With DFT-HSE06, we obtain for Ba1 Cd6 Zn1 (P4/mmm, no. 123) (+2% biaxial strain in the (110) plane, other dimensions held) a computed E_gap of 0.00 eV.

Calculations on Pt2 Se10 Sn2 Ta1 (P-3m1, no. 164) with r2SCAN+rVV10 yield a computed E_gap of 0.00 eV.

With DFT-HSE06, we obtain for As1 Cu1 Hf1 Si1 (P4/nmm, no. 129) (+2.25% shear strain between [001] and [100]) a computed E_gap of 0.00 eV.

Calculations on Cu1 Fe1 Ti2 (P4/mmm, no. 123) with DFT-HSE06 yield a computed E_gap of 0.00 eV.

With DFT-HSE06, we obtain for Ag2 Bi4 Mg2 Sr3 (P-3m1, no. 164) (-2.4% biaxial strain in the (0001) plane) a computed E_gap of 0.21 eV.

With DFT-r2SCAN, we obtain for Mn2Mo3Pt2Ni3 (P4/mmm) (+2% biaxial strain in the (110) plane, other dimensions held) (remark: doubtful) a computed E_gap of 0.00 eV.

With DFT-r2SCAN, we obtain for Br6 Cs2 K1 Y1 (Fm-3m, no. 225) (+3.6% biaxial strain in the (001) plane) a computed E_gap of 4.86 eV.

Calculations on Ba1 Co1 Fe1 P2 (F222, no. 22) with PBEsol+DMFT yield a computed E_gap of 0.00 eV.

With LDA (VWN), we obtain for B2 Ba1 F2 O3 (P31m, no. 157) (on the lattice of PbB2O3F2) a computed E_gap of 7.59 eV.

Calculations on Ac2 I2 Si1 (P-3m1, no. 164) with r2SCANh yield a computed E_gap of 0.92 eV.

In experiments on unstrained NaInO2 (R-3m), the band gap is 3.9 eV (powder). With DFT-HSE06, we obtain for NaInO2 (R-3m) (-1.6% uniaxial strain along [1-100]) a computed E_gap of 3.59 eV.

With DFT-HSE06, we obtain for MgCd3S3Se (Pmmm) a computed E_gap of 0.85 eV.